Computed values

Within constrained RPA (on r²SCAN's bands without spin), orthorhombic CoIBr in I2_12_12_1 (bands: r2scan) is found to have an on-site Coulomb repulsion U in the frontier d bands from constrained RPA of 4.3 eV, an intra-atomic exchange parameter J_cRPA for the frontier d states of 0.46 eV, a correlation strength U/W of the frontier d bands from constrained RPA of 2.23 and an energy needed to transfer an electron from one ion to another, normalized by its orbitals' broadening from hopping of 3.40.

orthorhombic CoF3 in Cmmm (bands: r2scan) was studied in constrained RPA (on r²SCAN's bands without spin), where its on-site Coulomb repulsion U in the frontier d bands from constrained RPA equals 5.1 eV, its intra-atomic exchange parameter J_cRPA for the frontier d states equals 0.47 eV and its correlation strength U/W of the frontier d bands from constrained RPA equals 1.03.

Ca4AgO5 in C2/m (bands: r2scan) was studied in constrained RPA (on r²SCAN's bands without spin), where its on-site Coulomb repulsion U in the frontier d bands from constrained RPA equals 2.5 eV, its correlation strength U/W of the frontier d bands from constrained RPA equals 7.26 and its energy needed to transfer an electron from one ion to another, normalized by its orbitals' broadening from hopping equals 5.62.

Within constrained RPA (on PBEsol's bands without spin), monoclinic Li2RuNbO6 in Pc (bands: pbesol) is found to have an on-site Coulomb repulsion U in the frontier d bands from constrained RPA of 1.8 eV, an intra-atomic exchange parameter J_cRPA for the frontier d states of 0.20 eV, a correlation strength U/W of the frontier d bands from constrained RPA of 0.81 and an energy needed to transfer an electron from one ion to another, normalized by its orbitals' broadening from hopping of 1.09.